| Formula | Space group | Theory | Result |
|---|---|---|---|
| Cu2AsO4 | P-1 | r²SCAN+U | 2p orbital population per O atom (occupied states) 5.0; mean energy of the filled oxygen 2p states measured from the valence band edge -4.48 eV |
| BaIn2LaRu | P4/mmm, tetragonal | r²SCAN | 5p orbital population per Ba atom (occupied states) 5.9; barium 5p band centre (filled states only, Fermi level at zero) -14.46 eV; 5d orbital population per La atom (occupied states) 2.2; lanthanum 5d band centre (filled states only, Fermi level at zero) -2.31 eV; 4f orbital population per La atom (occupied states) 0.3; lanthanum 4f band centre (filled states only, Fermi level at zero) -1.29 eV |
| ScZr2AlN | P4/mmm | r²SCAN | 2p orbital population per N atom (occupied states) 4.1; nitrogen 2p band centre (filled states only, Fermi level at zero) -5.04 eV |
| rhombohedral Ni7Y2 | - | r²SCAN | 4d orbital population per Y atom (occupied states) 2.3; yttrium 4d band centre (filled states only, Fermi level at zero) -2.71 eV; 3d orbital population per Ni atom (occupied states) 8.8; nickel 3d band centre (filled states only, Fermi level at zero) -1.97 eV |
| F6HfIn2 | C2/m, monoclinic | r²SCAN+rVV10 | 2p orbital population per F atom (occupied states) 5.5; mean energy of the filled fluorine 2p states measured from the valence band edge -5.15 eV |
| MgHfPd4Zn2 | P4/mmm | r²SCAN | 5d orbital population per Hf atom (occupied states) 3.0; hafnium 5d band centre (filled states only, Fermi level at zero) -3.24 eV; 4d orbital population per Pd atom (occupied states) 9.4; palladium 4d band centre (filled states only, Fermi level at zero) -3.63 eV; 3d orbital population per Zn atom (occupied states) 10; zinc 3d band centre (filled states only, Fermi level at zero) -7.46 eV |
| Na3OS3V | Cmc21, orthorhombic | r²SCAN | 3d orbital population per V atom (occupied states) 3.5; mean energy of the filled vanadium 3d states measured from the valence band edge -2.77 eV; 2p orbital population per O atom (occupied states) 4.8; mean energy of the filled oxygen 2p states measured from the valence band edge -3.47 eV; 3p orbital population per S atom (occupied states) 4.9; mean energy of the filled sulfur 3p states measured from the valence band edge -1.39 eV |
| HfFeGa2 | Pnma | r²SCAN | 4p orbital population per Ga atom (occupied states) 2.3; gallium 4p band centre (filled states only, Fermi level at zero) -3.52 eV |
| GaNiZn2 | P63/mmc, hexagonal | r²SCAN | 3d orbital population per Ni atom (occupied states) 9.0; nickel 3d band centre (filled states only, Fermi level at zero) -2.11 eV; 3d orbital population per Zn atom (occupied states) 10; zinc 3d band centre (filled states only, Fermi level at zero) -7.56 eV; 4s orbital population per Ga atom (occupied states) 1.5; gallium 4s band centre (filled states only, Fermi level at zero) -6.92 eV |
| C9H11ClN4 | P-1 | r²SCAN+rVV10 | 2p orbital population per C atom (occupied states) 2.7; mean energy of the filled carbon 2p states measured from the valence band edge -5.15 eV; 1s orbital population per H atom (occupied states) 0.7; mean energy of the filled hydrogen 1s states measured from the valence band edge -4.97 eV; 2p orbital population per N atom (occupied states) 3.5; mean energy of the filled nitrogen 2p states measured from the valence band edge -3.82 eV |
| Cs4F10Np | I4/m, tetragonal | r²SCAN+U | 2p orbital population per F atom (occupied states) 5.5; mean energy of the filled fluorine 2p states measured from the valence band edge -2.73 eV |
| Br2KRb | R-3m, rhombohedral | r²SCAN+rVV10 | 4p orbital population per Rb atom (occupied states) 6.0; mean energy of the filled rubidium 4p states measured from the valence band edge -8.73 eV; 3p orbital population per K atom (occupied states) 6.0; mean energy of the filled potassium 3p states measured from the valence band edge -11.41 eV; 4p orbital population per Br atom (occupied states) 5.8; mean energy of the filled bromine 4p states measured from the valence band edge -0.44 eV |
| Ga8RuY2 | P4/mmm, tetragonal | r²SCAN | 4d orbital population per Y atom (occupied states) 2.5; yttrium 4d band centre (filled states only, Fermi level at zero) -2.71 eV; 4d orbital population per Ru atom (occupied states) 7.5; ruthenium 4d band centre (filled states only, Fermi level at zero) -2.43 eV; 4s orbital population per Ga atom (occupied states) 1.1; gallium 4s band centre (filled states only, Fermi level at zero) -6.34 eV |
| As2P2Ti3Zr | P3m1, trigonal | r²SCAN | 4d orbital population per Zr atom (occupied states) 3.2; zirconium 4d band centre (filled states only, Fermi level at zero) -3.08 eV; 3d orbital population per Ti atom (occupied states) 3.0; titanium 3d band centre (filled states only, Fermi level at zero) -2.54 eV; 4s orbital population per As atom (occupied states) 1.6; arsenic 4s band centre (filled states only, Fermi level at zero) -11.27 eV |
| Sr2MgCu3Ga4 | P-4m2 | r²SCAN | 3d orbital population per Cu atom (occupied states) 9.7; copper 3d band centre (filled states only, Fermi level at zero) -3.09 eV; 4s orbital population per Ga atom (occupied states) 1.5; gallium 4s band centre (filled states only, Fermi level at zero) -6.08 eV; 4p orbital population per Ga atom (occupied states) 2.8; gallium 4p band centre (filled states only, Fermi level at zero) -2.12 eV |
| Co2O5P | I41/amd, tetragonal | r²SCAN+U | 3d orbital population per Co atom (occupied states) 7.0; cobalt 3d band centre (filled states only, Fermi level at zero) -3.23 eV; 3p orbital population per P atom (occupied states) 1.0; phosphorus 3p band centre (filled states only, Fermi level at zero) -6.08 eV; 2p orbital population per O atom (occupied states) 5.1; oxygen 2p band centre (filled states only, Fermi level at zero) -3.78 eV |